{"compound": "Sc8Co2Sn", "space_group": "C2/m", "method": "r²SCAN", "remark": "elastically unstable", "elastic tensor component C46 [GPa]": 16.5}
{"compound": "monoclinic SnBa2P2", "space_group": "P2_1/c", "method": "r2SCAN+rVV10", "elastic tensor component C46 [GPa]": -7.6}
{"compound": "BaSnVF6", "space_group": "P1", "method": "r2SCAN+U", "elastic tensor component C24 [GPa]": -3.3, "elastic tensor component C25 [GPa]": 5.5, "elastic tensor component C26 [GPa]": -15.3, "elastic tensor component C34 [GPa]": 0.1, "elastic tensor component C35 [GPa]": 2.7, "elastic tensor component C36 [GPa]": -9.1}
{"compound": "monoclinic Ga2Pd8As", "space_group": "C2/m", "method": "r²SCAN", "elastic tensor component C44 [GPa]": 50.1, "elastic tensor component C55 [GPa]": 29.9, "elastic tensor component C66 [GPa]": 44.8, "elastic tensor component C15 [GPa]": -21.0, "elastic tensor component C25 [GPa]": 11.6, "elastic tensor component C35 [GPa]": 5.4}
{"compound": "BaMg2(BO3)2", "space_group": "P-1", "method": "r²SCAN", "elastic tensor component C24 [GPa]": -19.6, "elastic tensor component C25 [GPa]": 2.7, "elastic tensor component C26 [GPa]": -11.1, "elastic tensor component C34 [GPa]": -12.4, "elastic tensor component C35 [GPa]": 7.0, "elastic tensor component C36 [GPa]": 11.8}
{"compound": "tetragonal AgCuSc2", "space_group": "P4/mmm", "method": "r²SCAN", "elastic tensor component C11 [GPa]": 149, "elastic tensor component C12 [GPa]": 52.6, "elastic tensor component C13 [GPa]": 74.4, "elastic tensor component C33 [GPa]": 129, "elastic tensor component C44 [GPa]": 49.0, "elastic tensor component C66 [GPa]": 26.7}
{"compound": "tetragonal AuYBa", "space_group": "P4/nmm", "method": "r²SCAN", "elastic tensor component C11 [GPa]": 51.2, "elastic tensor component C12 [GPa]": 25.4, "elastic tensor component C13 [GPa]": 27.3, "elastic tensor component C33 [GPa]": 56.2, "elastic tensor component C44 [GPa]": 5.9, "elastic tensor component C66 [GPa]": 12.6}
{"compound": "monoclinic Ti8O2N3", "space_group": "C2/m", "method": "r²SCAN", "remark": "elastically unstable", "elastic tensor component C11 [GPa]": 328, "elastic tensor component C12 [GPa]": 119, "elastic tensor component C13 [GPa]": 142, "elastic tensor component C22 [GPa]": 347, "elastic tensor component C23 [GPa]": 138, "elastic tensor component C33 [GPa]": 340}
{"compound": "cubic SnK6I8", "space_group": "Fm-3m", "method": "r2SCAN+rVV10", "elastic tensor component C11 [GPa]": 29.1, "elastic tensor component C12 [GPa]": 3.3, "elastic tensor component C44 [GPa]": 3.6}
{"compound": "Mg2Ag2Au3", "space_group": "C2/m", "method": "r²SCAN", "elastic tensor component C46 [GPa]": -1.5}
{"compound": "monoclinic Cr4OF11", "space_group": "P2", "method": "r2SCAN+U", "elastic tensor component C46 [GPa]": 4.8}
{"compound": "Y2NiRuZn", "space_group": "Imm2", "method": "r²SCAN", "elastic tensor component C44 [GPa]": 20.0, "elastic tensor component C55 [GPa]": 46.3, "elastic tensor component C66 [GPa]": 41.5}
{"compound": "rhombohedral PdZnF6", "space_group": "R-3", "method": "r²SCAN", "elastic tensor component C15 [GPa]": -2.8}
{"compound": "orthorhombic ZnK2Si2O6", "space_group": "C222_1", "method": "r²SCAN", "elastic tensor component C44 [GPa]": 31.3, "elastic tensor component C55 [GPa]": 42.4, "elastic tensor component C66 [GPa]": 27.6}
{"compound": "cubic Zn4P6N12Te", "space_group": "I-43m", "method": "r²SCAN", "elastic tensor component C11 [GPa]": 254, "elastic tensor component C12 [GPa]": 124, "elastic tensor component C44 [GPa]": 101}
{"compound": "hexagonal Pt7Mg12Ba2", "space_group": "P-6", "method": "r²SCAN", "elastic tensor component C11 [GPa]": 105, "elastic tensor component C12 [GPa]": 54.3, "elastic tensor component C13 [GPa]": 54.5, "elastic tensor component C33 [GPa]": 98.2, "elastic tensor component C44 [GPa]": 30.4}
{"compound": "tetragonal Pd3Mn2", "space_group": "I4/mmm", "method": "r²SCAN", "elastic tensor component C11 [GPa]": 227, "elastic tensor component C12 [GPa]": 74.4, "elastic tensor component C13 [GPa]": 132, "elastic tensor component C33 [GPa]": 203, "elastic tensor component C44 [GPa]": 92.3, "elastic tensor component C66 [GPa]": 53.3}
{"compound": "Pr6CoBr10", "space_group": "P-1", "method": "r2SCAN+rVV10", "elastic tensor component C44 [GPa]": 6.8, "elastic tensor component C55 [GPa]": 9.0, "elastic tensor component C66 [GPa]": 9.8, "elastic tensor component C14 [GPa]": 0.2, "elastic tensor component C15 [GPa]": -0.8, "elastic tensor component C16 [GPa]": 2.0}
{"compound": "tetragonal Pt5Pd4Co", "space_group": "P4/mmm", "method": "r²SCAN", "elastic tensor component C11 [GPa]": 375, "elastic tensor component C12 [GPa]": 128, "elastic tensor component C13 [GPa]": 182, "elastic tensor component C33 [GPa]": 286, "elastic tensor component C44 [GPa]": 78.1, "elastic tensor component C66 [GPa]": 39.3}
{"compound": "tetragonal Ti3CoBa8Si8O32", "space_group": "P4", "method": "r2SCAN+U", "elastic tensor component C11 [GPa]": 214, "elastic tensor component C12 [GPa]": 74.2, "elastic tensor component C13 [GPa]": 49.2, "elastic tensor component C33 [GPa]": 100, "elastic tensor component C44 [GPa]": 27.0, "elastic tensor component C66 [GPa]": 48.7}
{"compound": "monoclinic IrGaO4", "space_group": "P2_1/c", "method": "r²SCAN", "elastic tensor component C46 [GPa]": -39.4}
{"compound": "orthorhombic RuLu3", "space_group": "Pnma", "method": "r²SCAN", "elastic tensor component C11 [GPa]": 111, "elastic tensor component C12 [GPa]": 55.1, "elastic tensor component C13 [GPa]": 60.4, "elastic tensor component C22 [GPa]": 119, "elastic tensor component C23 [GPa]": 42.9, "elastic tensor component C33 [GPa]": 114}
{"compound": "orthorhombic Al2RhSr", "space_group": "Cmcm", "method": "r²SCAN", "elastic tensor component C11 [GPa]": 146, "elastic tensor component C12 [GPa]": 19.6, "elastic tensor component C13 [GPa]": 55.5, "elastic tensor component C22 [GPa]": 82.4, "elastic tensor component C23 [GPa]": 31.2, "elastic tensor component C33 [GPa]": 122}
{"compound": "monoclinic CoMn2", "space_group": "C2/m", "method": "r²SCAN", "elastic tensor component C46 [GPa]": -2.6}
{"compound": "orthorhombic MnTmGe", "space_group": "Pnma", "method": "r²SCAN", "elastic tensor component C44 [GPa]": 77.6, "elastic tensor component C55 [GPa]": 46.6, "elastic tensor component C66 [GPa]": 84.0}
{"compound": "orthorhombic NiSrN", "space_group": "Pnma", "method": "r²SCAN", "elastic tensor component C11 [GPa]": 119, "elastic tensor component C12 [GPa]": 47.4, "elastic tensor component C13 [GPa]": 59.2, "elastic tensor component C22 [GPa]": 121, "elastic tensor component C23 [GPa]": 56.1, "elastic tensor component C33 [GPa]": 113}
{"compound": "orthorhombic Zn2Au3Ag", "space_group": "Cmmm", "method": "r²SCAN", "remark": "elastically unstable", "elastic tensor component C11 [GPa]": 184, "elastic tensor component C12 [GPa]": 75.7, "elastic tensor component C13 [GPa]": 124, "elastic tensor component C22 [GPa]": 186, "elastic tensor component C23 [GPa]": 125, "elastic tensor component C33 [GPa]": 140}
{"compound": "tetragonal TlIO4 (thallium metaperiodate)", "space_group": "I4_1/a", "method": "r²SCAN", "elastic tensor component C16 [GPa]": -5.2}
{"compound": "monoclinic Zn2MgTeO6", "space_group": "C2/c", "method": "r²SCAN", "elastic tensor component C44 [GPa]": 85.8, "elastic tensor component C55 [GPa]": 47.5, "elastic tensor component C66 [GPa]": 34.8, "elastic tensor component C15 [GPa]": -1.2, "elastic tensor component C25 [GPa]": 17.9, "elastic tensor component C35 [GPa]": -21.3}
{"compound": "monoclinic Ag2Sr8N", "space_group": "C2/m", "method": "r2SCAN+rVV10", "elastic tensor component C44 [GPa]": 3.9, "elastic tensor component C55 [GPa]": 12.8, "elastic tensor component C66 [GPa]": 7.9, "elastic tensor component C15 [GPa]": -3.9, "elastic tensor component C25 [GPa]": -1.3, "elastic tensor component C35 [GPa]": 2.6}
{"compound": "monoclinic Ti4Sc2O9", "space_group": "Cc", "method": "r2SCAN+U", "elastic tensor component C44 [GPa]": 86.3, "elastic tensor component C55 [GPa]": 77.1, "elastic tensor component C66 [GPa]": 74.9, "elastic tensor component C15 [GPa]": 1.7, "elastic tensor component C25 [GPa]": 5.5, "elastic tensor component C35 [GPa]": 4.9}
{"compound": "Sc2Pd", "space_group": "Fd-3m", "method": "r²SCAN", "elastic tensor component C11 [GPa]": 139, "elastic tensor component C12 [GPa]": 73.1, "elastic tensor component C44 [GPa]": 34.0}